DFT results

Mg3ZnAl3 (P63/m) by PET-MAD-S 1.6 (machine-learned potential) => mean atomic volume 18.0 Å3/atom
AgBS$_{2}$, (100) film, approximately 13 Å thick, indexed in the ordered unit cell, with Se on the outermost S sites by r2SCAN => computed bandgap energy 1.58 eV
ordered Hf$_{2.5}$Zr$_{0.5}$CP (Amm2, #38) by HSE06 (remark: doubtful: it includes the strain energy of another functional's geometry) => mixing energy relative to Zr$_{3}$CP and Hf$_{3}$CP in the Cmcm structure 5.014 meV per atom
AsCaFRh (P4/nmm, #129), (101)-oriented surface, slab thickness = 10.8 Å by HSE06 => computed bandgap energy 0.00 eV
Ir3PtGa4 (P4/mmm), neutral Ga-on-Pt antisite, 32-atom cell, from the pure elements by r2SCAN+D3(BJ)-ATM+SOC (remark: doubtful: it includes the strain energy of another functional's geometry) => defect formation enthalpy ΔH$_{f}$ 1.99 eV
In$_{5}$Ti$_{2}$ (P4/mbm, #127), (100)-oriented surface, slab thickness = 9.9 Å by LDA => density of electronic states g(E) within roughly 0.2 eV on either side of the Fermi level 0.953 states/eV per atom
FeCo3 (P-3m1) by r2SCAN (remark: doubtful) => mean atomic volume 11.0 Å3/atom
KIBr2 (R-3m), neutral K vacancy, 28-atom cell by LDA (remark: doubtful) => total magnetization of the cell 0.000 Bohr magnetons, max. atomic spin moment m$_{s}$ 0.000 Bohr magnetons
Mo4CoGaS8 (F-43m) by PET-OMat-S (machine-learned potential) => mean atomic volume 17.4 Å3/atom
InGaSb2 (I-42d), (110) surface, 6.7 Å film by WC => computed bandgap energy 0.24 eV; vs experiment: bulk Ga0.5In0.5Sb (alloy, F-43m): band gap = 0.34 eV
Cu$_{5}$In$_{4}$Ni$_{3}$ (P$\bar{3}$m1, #164) by PET-OMat-S (machine-learned potential) => G$_{H}$ 17.35 GPa, E$_{VRH}$ 49.58 GPa, C11 177.6 GPa, C12 99.44 GPa, C13 75.39 GPa, C33 184.1 GPa
GaPtZr$_{4}$ (P4/mcc, #124), (101)-oriented surface, slab thickness = 8.4 Å by HSE06 => computed bandgap energy 0.00 eV
InSe$_{4}$Y$_{8}$ (I4/m, #87) by r2SCAN => computed bandgap energy 0.00 eV
palmierite-type Ba$_{3}$Nb$_{2}$O$_{8}$ (R$\bar{3}$m, #166) by LDA (remark: doubtful: it includes the strain energy of another functional's geometry) => formation energy per atom -3.31 eV atom⁻¹
Ge3O4 (Pbam), (010) surface, 16.7 Å film by LDA => electron affinity 4.14 eV
CN$_{2}$Ti$_{4}$ (P1, #1) by r2SCAN => mean atomic volume 11.0 Å3/atom
inverse spinel nickel manganite (Imma, #74), $\mathrm{V_{Ni}}^{0}$, simulation box of 28 atoms by HSE06 => computed largest E$_{g}$ near the Fermi energy 1.082 eV, computed energy gap between occupied and unoccupied states 1.082 eV, total magnetization of the cell 0.000 Bohr magnetons, max. atomic spin moment m$_{s}$ 4.413 Bohr magnetons
Y6SnP2S3 (P-1) by r2SCAN => density of electronic states g(E) within roughly 0.4 eV on either side of the Fermi level 0.290 states/eV per atom
Hg$_{2}$La, (11-20) film, thickness ≈ 8 Å, Ga substituted for the outermost Hg by r2SCAN => work function φ 3.82 eV
ordered Hf$_{0.375}$Zr$_{0.375}$Ti$_{0.25}$N (Cm, #8), $\mathrm{V_{Zr}}^{0}$ (site 2 of 3), simulation box of 48 atoms by r2SCAN+D3(BJ)-ATM => density of electronic states g(E) within roughly 0.4 eV on either side of the Fermi level 0.313 states/eV per atom
Mo$_{3}$Ta$_{4}$ (R3m, #160), (11$\bar{2}$0)-oriented surface, slab thickness = 6.8 Å by r2SCAN => specific surface energy 2.87 J/m2
Ba2Pt6AlP (R-3m), (11-20) surface, 13.1 Å film by HSE06 => density of electronic states g(E) within roughly 0.2 eV on either side of the Fermi level 0.304 states/eV per atom
La$_{3}$Ru$_{2}$Sn$_{7}$ (P2/m, #10), $\mathrm{In_{Sn}}$ (site 3 of 4), substituted fraction x = 1/14 by PET-MAD-S 1.6 (machine-learned potential) => substitution energy E$_{sub}$ 0.06 eV
BaFSbSe$_{2}$ (P2$_{1}$/c, #14) by r2SCAN+rVV10 => computed direct gap E$_{g}$,dir 1.501 eV
Pd$_{8}$W (I4/mmm, #139), (110)-oriented surface, slab thickness = 11.6 Å by r2SCAN => work function φ 4.77 eV
cubic antiperovskite Ca3GeO (Pm-3m), Ba substituting for Ca, 1 in 21 by mBEEF (remark: doubtful: it includes the strain energy of another functional's geometry) => substitution energy E$_{sub}$ 0.84 eV
GaPt$_{12}$Sn$_{3}$ (P4/mmm, #123), $\mathrm{Pd_{Pt}}$ (site 2 of 5), substituted fraction x = 1/24 by r2SCAN => density of electronic states g(E) within roughly 0.4 eV on either side of the Fermi level 0.374 states/eV per atom
FeN$_{2}$Sr, (110) film, approximately 9 Å thick, indexed in the ordered unit cell, with P on the outermost N sites by PBEsol => mean nearest-neighbour distance 1.983 Å, vertical height h between the lowest and highest atoms 8.936 Å, minimum distance d$_{min}$ from a substitution site to any atom in the rest of the slab 2.071 Å
Al$_{2}$Ni$_{2}$Ru$_{3}$Ti$_{3}$ (Amm2, #38), (010)-oriented surface, slab thickness = 6.2 Å by WC (remark: doubtful: it includes the strain energy of another functional's geometry) => specific surface energy 2.54 J/m2
chalcopyrite silver aluminium diselenide, $\mathrm{C_{Se}}$, substituted fraction x = 1/16 by r2SCAN => substitution energy E$_{sub}$ 4.63 eV
CuSc$_{5}$Zn$_{4}$ (P4/mmm, #123), $\mathrm{V_{Sc}}^{0}$ (site 3 of 3), simulation box of 40 atoms by r2SCAN => density of electronic states g(E) within roughly 0.4 eV on either side of the Fermi level 0.716 states/eV per atom
Br$_{6}$MnRbV (P312, #149), $\mathrm{Vac_{Br}}^{0}$, pure-element reservoirs, 27-atom supercell by SevenNet-0 (machine-learned potential) => defect formation enthalpy ΔH$_{f}$ 1.33 eV